Crystal	Space group	System	Theory	Remark	Result
monoclinic β polymorph of Ga2O3 (C2/m) with Ga-site Al doping (site fraction 4.17%, dopant density 1.6×10²¹/cm³)	-	ordered array of neutral impurities, 6 nearest-neighbor O, pure host's r2SCAN lattice, local symmetry C_s, spin-orbit coupling neglected	HSE06 on r²SCAN geometries	not checked against measurements	calculated band gap of the undoped host 4.149 eV
a-In-Zn-O (cation ratio In:Zn = 1:1)	-	O atom (bonded to 4 Zn; to 1 In and 3 Zn without the defect; 2.19 Å from the defect) at interstitial H (charge -1; as a hydroxyl; nearest metals In at 2.6 Å, Zn at 2.6 Å, In at 2.6 Å, Zn at 2.7 Å and In at 2.9 Å)	r2SCAN	not checked against measurements; a learned potential made the glass; it may ionize in a larger cell; metals trap two of the electrons, and in HSE06 such forms are almost never as stable as charge +1; without the cell's charged background, about 0.2 eV higher per unit of positive charge; with the core hole its sign may differ	initial-state O 1s binding-energy shift (relative to its element's mean in the defect-free film) 0.12 eV; initial-state O 1s binding-energy shift (relative to the same atom without the defect) 0.08 eV
an isolated pair of neutral Si and P atoms	-	lowest electronic state found, spin-unrestricted	scalar-relativistic PBE0	unlike r2SCAN's	net number of unpaired spins (0.3 Å apart) 3
gaseous GaH2(AsH3)	-	name: (arsine)dihydridogallium	ωB97X-D3(BJ)	-	zero-point energy 1.006 eV; lowest harmonic wavenumber 128 cm-1; highest harmonic wavenumber 2343 cm-1
Si impurity replacing Hf at the 180° DW on (010) in the polar o-phase (Pca2_1) of HfO2	-	with the tetragonal pattern reversed and the polar layers in register, which is locally Pbca, charge 0, defect at (0, 0, 0) of the non-polar parent's cell, one defect per 53 Å² of wall, wall moving with oxygen staying in its cation tetrahedron	PBEsol on r²SCAN+rVV10 geometries	not checked against measurements	barrier for the wall to step through the defect (easier direction) 1.260 eV; barrier for the wall to step through the defect (harder direction) 1.640 eV; highest overall climb for the wall to pass the defect (easier direction) 1.946 eV; highest overall climb for the wall to pass the defect (harder direction) 1.947 eV; barrier for the same area of wall without the defect 1.937 eV
two-atom system of uncharged C and Rb in free space	-	most stable electronic state found	scalar-relativistic r²SCAN	-	highest occupied orbital energy (0.125 Å apart) -3.83 eV; highest occupied orbital energy (0.15 Å apart) -3.78 eV; highest occupied orbital energy (0.2 Å apart) -3.71 eV; highest occupied orbital energy (0.25 Å apart) -3.65 eV; highest occupied orbital energy (0.3 Å apart) -3.42 eV; highest occupied orbital energy (0.35 Å apart) -3.67 eV
lithium interstitial in amorphous In2O3	-	charge state +1, E_F at midgap, averaged over the lowest-energy site of each cell	r²SCAN+rVV10 on r²SCAN geometries	not checked against measurements; a learned potential made the glass	solution energy (against bulk Li) -3.54 eV; solution energy (against a free Li atom) -5.16 eV
non-crystalline In–Ga–Zn oxide with [In]:[Ga]:[Zn] = 1:1:2	-	H atom (of a hydroxyl; nearest O at 0.983 and 2.06 Å; its O has Zn at 2.03 Å (which has 4 O), Zn at 2.11 Å (5 O), In at 2.18 Å (6 O)) at interstitial H (charge +1; as a hydroxyl; nearest metals In at 2.5 Å, Zn at 2.5 Å, Zn at 2.5 Å, Ga at 2.9 Å and In at 3.2 Å)	r2SCAN	such values missed their lab check, which had only other elements; a learned potential made the glass	quadrupole coupling C_Q of ²H 0.245 MHz; field-gradient asymmetry η 0.05
Ce-doped antipolar orthorhombic Pbca HfO2 with 12.5% of the cation sites occupied by Ce	-	unstressed, disorder represented by a single Hf28Ce4O64 quasirandom cell	r2SCAN	-	shortest edge of the pseudocubic cell 5.068 Å; middle edge of the pseudocubic cell 5.119 Å; longest edge of the pseudocubic cell 5.269 Å
the product complex of the gas-phase ligand exchange Cu(acac)2 + AlCl3 → Cu(acac)Cl + Al(acac)Cl2	-	doublet; acac: acetylacetonate	ωB97X-D3(BJ)	-	Al-O distance (bond that the reaction forms) 1.81 Å; Al-O Mayer bond order (bond that the reaction forms) 1.49
chlorine-containing Σ = 3 (111)[1-10] symmetrical tilt (coherent twin) boundary in face-centred cubic Cu	-	1.51 solutes per nm² of boundary	RPBE	the same calculation in r2SCAN missed its lab check; the solute's site lies off the boundary plane	segregation energy from its most stable site in bulk Cu (negative if bound) (most stable site) 0.01 eV
gas-phase dissociative electron attachment e⁻ + SnMeEt → SnEt⁻ + CH3	-	-	B2GP-PLYP-D3(BJ)//ωB97X-D3(BJ)	not checked against measurements	thermochemical threshold energy at 0 K 1.43 eV
Mo	Im-3m	randomly placed interstitial C atoms, 12.0 per 100 lattice sites	r²SCAN on PBEsol geometries	-	density of states at the Fermi level 0.64 states/(eV atom)
Pd	Fm-3m, no. 225	interstitial H (H(i)), P_H2 = 1 bar, solid solution only, compounds not considered	PBEsol on rescaled r²SCAN geometries	run without spin, though r2SCAN would give the crystal moments; beyond the dilute limit, so only a formal value	log10 of the solubility in H atoms per host atom (100 °C) 3.4; log10 of the solubility in H atoms per host atom (400 °C) 0.9; log10 of the solubility in H atoms per host atom (800 °C) -0.2
zincblende BP	-	interstitial Mg (Mg(i)), 1×10²⁰ cm⁻³ of defects in the +2 charge state, neglecting phonon-carrier scattering	r²SCAN + T-matrix and Boltzmann transport	this method missed its lab check on dopants that give free carriers	reduction of the lattice thermal conductivity at 300 K 49 %; added thermal resistivity at 300 K 2.0 m K/kW
F⁻-assisted Si–Ge bond oxidation by H2O2 in water for the SiH2(GeH3)-GeH3 cluster model of SiGe	-	3 extra explicit H2O, preassociated etchant at 1 mol/L, multistep oxidation	ωB97M-V/SMD//B3LYP-D4	this method missed its lab check; ωB97M-V's barriers for Ge and SiGe are far above those from measured etch rates	Gibbs energy barrier at 25 °C (largest rise from the reactants or any minimum reached first) 107.4 kJ/mol; log10 of the Eyring rate per bond in s⁻¹ (25 °C, 1 mol/L of preassociated etchant) -6.0
one Pd atom on unsupported monolayer h-BN with one missing N atom	-	at the site where it settles coming from above	r²SCAN+rVV10	-	Bader charge of Pd -0.81 e; Hirshfeld moment of Pd 0.54 μB; net spin moment 1 μB; shortest Pd-B distance 2.01 Å
reaction Ir(acac)(CO)2(g) + 6 O2(g) → Ir(s) + 7 CO2(g) + 3/2 H2(g) + 2 H2O(g)	-	acac: acetylacetonate	CCSD(T) with measured sublimation enthalpies	-	reaction enthalpy at 298 K -26.61 eV
H2O adsorbed on Al/Ir-terminated IrAl(110)	-	-	rev-vdW-DF2	-	zero-point energy change on adsorption 0.08 eV; net Bader charge on the adsorbate -0.08 e; work function change on adsorption (one adsorbate per 1.02 nm²) -0.63 eV; highest harmonic wavenumber of the adsorbate 3593 cm-1
amorphous InGaZnO4 of low density (4.75 g/cm³)	-	O atom (bonded to 2 In, 1 Ga and 1 Zn; 2.57 Å from the defect) at an O vacancy holding one H (charge +1; as H on metal; the missing O was bonded to 1 In, 1 Ga and 2 Zn; nearest metals Zn at 1.7 Å, Zn at 1.9 Å, Ga at 2.2 Å, In at 2.5 Å and Zn at 3.1 Å)	LAK on r²SCAN geometries	such values missed their lab check; a learned potential made the glass	quadrupole coupling C_Q of ¹⁷O 4.38 MHz
cyclo[C(CHCH3)CHCH(O)CHCH]_ad + O_ad → cyclo[C(CCH3)CHCH(O)CHCH]_ad + OH_ad on the (10-11) surface of Ru	-	-	r²SCAN+rVV10//rev-vdW-DF2	not checked against measurements	reaction energy (each species adsorbed separately) 0.35 eV
reaction PO2Cl(g) → PO2(g) + Cl(g)	-	-	CCSD(T)//ωB97X-D3(BJ)	not checked against measurements	bond dissociation energy at 0 K 3.43 eV
gas-phase ligand-exchange reaction TiF4 + AlH3 → TiHF3 + AlH2F	-	-	transition-state theory with Eckart tunneling on PBE0-D3(BJ)//ωB97X-D3(BJ)	not checked against measurements; in ωB97M-V at 300 °C it's limited by collisions, so only an upper bound; overstated, as the saddle lies below the reactants	log10 of the rate constant in cm³ molecule⁻¹ s⁻¹ (100 °C, high-pressure limit) -10.0; log10 of the rate constant in cm³ molecule⁻¹ s⁻¹ (200 °C, high-pressure limit) -9.7; log10 of the rate constant in cm³ molecule⁻¹ s⁻¹ (300 °C, high-pressure limit) -9.5; log10 of the rate constant in cm³ molecule⁻¹ s⁻¹ (400 °C, high-pressure limit) -9.5
non-crystalline In–Ga–Zn oxide with [In]:[Ga]:[Zn] = 1:4:1	-	O vacancy (charge +1; the missing O was bonded to 1 In, 1 Ga and 1 Zn; nearest metals Ga at 1.7 Å, In at 2.0 Å, Zn at 2.5 Å, Ga at 3.2 Å and Ga at 3.5 Å)	HSE06 on r²SCAN geometries	not checked against measurements; a learned potential made the glass; this form is never the stable one in HSE06	standard deviation of the whole ESR pattern from In, Ga and H hyperfine splittings 210.4 mT; standard deviation of the whole ESR pattern from In, Ga and H hyperfine splittings (without the nucleus that adds most) 30.6 mT; participation ratio of the spin (as a share of a cell of about 170 atoms) 0.044
Be-doped InAs (F-43m, 6.6×10²⁰ cm⁻³, 3.7% of In sites substituted)	-	neutral dopants in a periodic supercell, lattice constants fixed at the undoped r2SCAN+rVV10 values, without SOC	r2SCAN	not checked against measurements	number of free holes per dopant 1
the gas-phase reaction GaH3(OH2) → GaH3 + H2O	-	-	a collision-limit estimate on ωB97M(2)//PBE0-D3(BJ)	not checked against measurements	log10 of an upper bound on the high-pressure rate constant in s⁻¹ (200 °C) 10.4; log10 of an upper bound on the high-pressure rate constant in s⁻¹ (300 °C) 11.3; log10 of an upper bound on the high-pressure rate constant in s⁻¹ (400 °C) 11.9
an isolated pair of neutral Na and Sn atoms	-	lowest electronic state found, head-on collision, by centre-of-mass energy	scalar-relativistic MP2	not checked against measurements	distance of closest approach (at 1000 eV) 0.511 Å; distance of closest approach (at 3000 eV) 0.341 Å
quartz (SiO2)	P3221, no. 154	interstitial N (N(i)), minimum-energy configuration at every charge state	DD-r²SCAN	not checked against measurements	relaxation volume (charge -1, Fermi level at the valence band top) -4.2 Å³; relaxation volume (charge -1, Fermi level at the conduction band bottom) -24.9 Å³; slope of the formation energy with tensile biaxial strain in the (001) plane (charge -1, Fermi level at the valence band top) -16 meV/%; slope of the formation energy with tensile strain under uniaxial stress along [100] (charge -1, Fermi level at the valence band top, minimum over orientations) -71 meV/%; slope of the formation energy with tensile strain under uniaxial stress along [100] (charge -1, Fermi level at the valence band top, maximum over orientations) 30 meV/%
two-atom system of uncharged Sb and Ta in free space	-	most stable electronic state found	scalar-relativistic r²SCAN	-	energy of the next electron configuration found above the lowest (1.4 Å apart) 0.72 eV; energy of the next electron configuration found above the lowest (1.5 Å apart) 0.36 eV; energy of the next electron configuration found above the lowest (1.6 Å apart) 0.03 eV; energy of the next electron configuration found above the lowest (1.8 Å apart) 0.14 eV; energy of the next electron configuration found above the lowest (2 Å apart) 0.06 eV; energy of the next electron configuration found above the lowest (2.2 Å apart) 0.08 eV
one Mn atom on substrate-free graphene with a V_6 hole (one C6 ring removed) and one F attached to each of its 6 rim atoms	-	-	r²SCAN+rVV10	this method missed its lab check; a lower state that displaces an atom of the sheet isn't counted	binding energy (at its deepest site, against the free atom, positive if bound) 0.71 eV; energy relative to bulk Mn (at its deepest site) 2.75 eV; energy relative to an adatom on the pristine sheet (at its deepest site) -0.29 eV
Si0.5Ge0.5(100)-(2×1) with one H per dimer atom	-	etch step (*Ge)2(*SiH)GeH + H2O2(g) → (*Ge)(*SiH)GeH(OH) + *Ge(OH) (H2O2 breaking the Ge-Ge back bond), simulation cell with a 1.22 nm² cross-section parallel to the surface	r²SCAN+rVV10	a structure isn't fully relaxed; one random arrangement of the alloy; other bonds change too; the etchant has already bound at the start; the saddle may be that of another motion	zero-point correction to the activation barrier (from an intermediate) -0.08 eV; zero-point correction to the transition-state energy (relative to the separated reactants) -0.03 eV
gas-phase dissociative ionization e⁻ + GaMe3(OH2) → GaMe2(OH2) + CH3⁺ + 2 e⁻	-	-	B2GP-PLYP-D3(BJ)//ωB97X-D3(BJ)	not checked against measurements	thermochemical threshold energy at 0 K 13.04 eV